the aqueous half-reaction [Cu(CH4N2S)(H2O)5]²⁺ + e⁻ ⇌ [Cu(CH4N2S)(H2O)3]⁺ + 2 H2O, ligand, in any protonation state: thiourea by PBE0-D3(BJ)/SMD//B3LYP-D4 with 12 explicit outer waters (remark: the method's mean absolute error on like measurements is 0.19 V) => standard electrode potential relative to the standard hydrogen electrode (SHE) 0.63 V
aqueous half-reaction [TiCl2(H2O)4]²⁺ + e⁻ ⇌ [TiCl2(H2O)4]⁺ by ωB97M-V/C-PCM//B3LYP-D4 with no outer waters and a literature proton hydration energy (remark: the same calculation in ωB97M-V/SMD missed its lab check) => standard electrode potential relative to the standard hydrogen electrode (SHE) 1.95 V
the aqueous half-reaction [CuBr(H2O)4]⁺ + e⁻ ⇌ [CuBr(H2O)3] + H2O by r²SCAN-D4/SMD//B3LYP-D4 with 12 explicit outer waters (remark: the method's mean absolute error on like measurements is 0.30 V) => standard electrode potential relative to the standard hydrogen electrode (SHE) 0.16 V
aqueous half-reaction [Cu(C3H10N2)(H2O)3]²⁺ + e⁻ ⇌ [Cu(C3H10N2)(H2O)]⁺ + 2 H2O, ligand, in any protonation state: 1,3-diaminopropane by r²SCAN-D4/SMD//B3LYP-D4 with no outer waters and a literature proton hydration energy (remark: the same calculation in ωB97M-V/SMD missed its lab check; the method's mean absolute error on like measurements is 0.26 V; a structure keeps a stray imaginary mode) => standard electrode potential relative to the standard hydrogen electrode (SHE) -0.10 V
aqueous half-reaction [Ce(OH)4(H2O)2] + H⁺ + e⁻ ⇌ [Ce(OH)3(H2O)3] by LC-ωPBE-D3(BJ)/SMD//B3LYP-D4 with no outer waters (remark: the same calculation in ωB97M-V/SMD missed its lab check; the method's mean absolute error on like measurements is 0.44 V) => standard electrode potential relative to the standard hydrogen electrode (SHE) 1.29 V
aqueous half-reaction [Pd(OH)2(H2O)4]²⁺ + 2 e⁻ ⇌ [Pd(OH)2(H2O)2] + 2 H2O by DLPNO-CCSD(T)/CBS//B3LYP-D4 plus ωB97M-V/SMD solvation with no outer waters and a literature proton hydration energy (remark: the same calculation in ωB97M-V/SMD missed its lab check; the method's mean absolute error on like measurements is 0.29 V) => standard electrode potential relative to the standard hydrogen electrode (SHE) 1.73 V
the aqueous half-reaction [SnCl3(OH)3]²⁻ + 2 H⁺ + 2 e⁻ ⇌ [SnCl3(OH)]²⁻ + 2 H2O by ωB97M-V/C-PCM//B3LYP-D4 with no outer waters (remark: the same calculation in ωB97M-V/SMD missed its lab check) => standard electrode potential relative to the standard hydrogen electrode (SHE) 0.31 V
aqueous half-reaction [Ce(NH3)(H2O)8]⁴⁺ + e⁻ ⇌ [Ce(NH3)(H2O)8]³⁺ by ωB97M-V/SMD//B3LYP-D4 with 12 explicit outer waters (remark: the method's mean absolute error on like measurements is 0.19 V) => standard electrode potential relative to the standard hydrogen electrode (SHE) 2.25 V
aqueous half-reaction [Ni(OH)(H2O)5]²⁺ + H⁺ + e⁻ ⇌ [Ni(H2O)6]²⁺ by ωB97M-V/C-PCM//B3LYP-D4 with no outer waters (remark: the same calculation in ωB97M-V/SMD missed its lab check; a ligand is largely a radical, so the oxidation state is only formal) => standard electrode potential relative to the standard hydrogen electrode (SHE) 2.87 V
aqueous half-reaction [Co(H2O2)(O2)(H2O)4]⁺ + e⁻ ⇌ [Co(HO2)2(H2O)3] + H2O, ligand, in any protonation state: peroxide by ωB97M-V/SMD//B3LYP-D4 with no outer waters and a literature proton hydration energy (remark: this method missed its lab check; the method's mean absolute error on like measurements is 0.49 V; a ligand is largely a radical, so the oxidation state is only formal) => standard electrode potential relative to the standard hydrogen electrode (SHE) 0.57 V
aqueous half-reaction [Ir(OH)5(H2O)]⁻ + H⁺ + e⁻ ⇌ [Ir(OH)4(H2O)2]⁻ by ωB97M-V/C-PCM//B3LYP-D4 with no outer waters (remark: the same calculation in ωB97M-V/SMD missed its lab check) => standard electrode potential relative to the standard hydrogen electrode (SHE) 0.35 V
aqueous half-reaction [FeCl4]⁻ + e⁻ ⇌ [FeCl4]²⁻ by ωB97M-V/SMD//B3LYP-D4 with no outer waters and a literature proton hydration energy (remark: this method missed its lab check; the method's mean absolute error on like measurements is 0.49 V) => standard electrode potential relative to the standard hydrogen electrode (SHE) 0.70 V
the aqueous half-reaction [VOF(OH)(H2O)3]⁺ + H⁺ + e⁻ ⇌ [VOF(H2O)4]⁺ by ωB97M-V/SMD//B3LYP-D4 with no outer waters (remark: this method missed its lab check; the method's mean absolute error on like measurements is 0.49 V) => standard electrode potential relative to the standard hydrogen electrode (SHE) 1.47 V
aqueous half-reaction [SnCl4(H2O)2] + 2 e⁻ ⇌ [SnCl4]²⁻ + 2 H2O by ωB97M-V/SMD//B3LYP-D4 with no outer waters and a literature proton hydration energy (remark: this method missed its lab check; the method's mean absolute error on like measurements is 0.49 V) => standard electrode potential relative to the standard hydrogen electrode (SHE) 0.27 V
aqueous half-reaction [MoO2(OH)2(H2O)] + e⁻ ⇌ [MoO(OH)4]⁻ by r²SCAN-D4/SMD//B3LYP-D4 with 12 explicit outer waters (remark: the method's mean absolute error on like measurements is 0.30 V) => standard electrode potential relative to the standard hydrogen electrode (SHE) -0.26 V
aqueous half-reaction [MnF3(H2O)3] + e⁻ ⇌ [MnF3(H2O)3]⁻ by LC-ωPBE-D3(BJ)/SMD//B3LYP-D4 with no outer waters and a literature proton hydration energy (remark: the same calculation in ωB97M-V/SMD missed its lab check; the method's mean absolute error on like measurements is 0.44 V) => standard electrode potential relative to the standard hydrogen electrode (SHE) 0.12 V
aqueous half-reaction [Sn(C2O4)(OH)2(H2O)2] + 2 H⁺ + 2 e⁻ ⇌ [Sn(C2O4)(H2O)2] + 2 H2O, ligand, in any protonation state: oxalate by LC-ωPBE-D3(BJ)/SMD//B3LYP-D4 with no outer waters (remark: the same calculation in ωB97M-V/SMD missed its lab check; the method's mean absolute error on like measurements is 0.44 V) => standard electrode potential relative to the standard hydrogen electrode (SHE) 0.32 V
the aqueous half-reaction [Cu(NH3)2(H2O)4]²⁺ + e⁻ ⇌ [Cu(NH3)2]⁺ + 4 H2O by PBE0-D3(BJ)/SMD//B3LYP-D4 with no outer waters and a literature proton hydration energy (remark: the same calculation in ωB97M-V/SMD missed its lab check; the method's mean absolute error on like measurements is 0.38 V) => standard electrode potential relative to the standard hydrogen electrode (SHE) 0.71 V
aqueous half-reaction [Cu(OH)3(H2O)] + H2O + H⁺ + e⁻ ⇌ [Cu(OH)2(H2O)3] by LC-ωPBE-D3(BJ)/SMD//B3LYP-D4 with no outer waters (remark: the same calculation in ωB97M-V/SMD missed its lab check; the method's mean absolute error on like measurements is 0.44 V) => standard electrode potential relative to the standard hydrogen electrode (SHE) 1.97 V
aqueous half-reaction [VO2F2]⁻ + H2O + H⁺ + e⁻ ⇌ [VOF2(OH)(H2O)]⁻ by PBE0-D3(BJ)/SMD//B3LYP-D4 with no outer waters (remark: the same calculation in ωB97M-V/SMD missed its lab check; the method's mean absolute error on like measurements is 0.38 V) => standard electrode potential relative to the standard hydrogen electrode (SHE) 0.43 V
the aqueous half-reaction [Ru(C3H4N2)(H2O)5]³⁺ + e⁻ ⇌ [Ru(C3H4N2)(H2O)5]²⁺, ligand, in any protonation state: pyrazole by ωB97M-V/C-PCM//B3LYP-D4 with no outer waters and a literature proton hydration energy (remark: the same calculation in ωB97M-V/SMD missed its lab check) => standard electrode potential relative to the standard hydrogen electrode (SHE) 1.62 V
aqueous half-reaction [Cu(C2O4)(H2O)4] + e⁻ ⇌ [Cu(C2O4)(H2O)]⁻ + 3 H2O, ligand, in any protonation state: oxalate by ωB97M-V/SMD//B3LYP-D4 with no outer waters and a literature proton hydration energy (remark: this method missed its lab check; the method's mean absolute error on like measurements is 0.49 V) => standard electrode potential relative to the standard hydrogen electrode (SHE) 0.27 V
aqueous half-reaction [MoF5(OH)]⁻ + H⁺ + e⁻ ⇌ [MoF5(H2O)]⁻ by r²SCAN-D4/SMD//B3LYP-D4 with no outer waters (remark: the same calculation in ωB97M-V/SMD missed its lab check; the method's mean absolute error on like measurements is 0.26 V) => standard electrode potential relative to the standard hydrogen electrode (SHE) 0.09 V
aqueous half-reaction [CeCl(H2O)7]³⁺ + e⁻ ⇌ [CeCl(H2O)7]²⁺ by PBE0-D3(BJ)/SMD//B3LYP-D4 with no outer waters and a literature proton hydration energy (remark: the same calculation in ωB97M-V/SMD missed its lab check; the method's mean absolute error on like measurements is 0.38 V) => standard electrode potential relative to the standard hydrogen electrode (SHE) 2.47 V